Calculated properties

With optB88-vdW//r2SCAN+rVV10, we obtain for the reaction O-H* + Hf(NMe2)4 → O-Hf(NMe2)3* + HNMe2 (Hf(NMe2)4 = tetrakis(dimethylamido)hafnium) on amorphous MoO3 with 4.1 OH/nm² (model of the native oxide on Mo) (1.46 nm² cell) (remark: not checked against measurements; its electronic state is in doubt; one patch of a glass that a learned potential made) an E(separated products) − E(separated reactants) of -1.81 eV.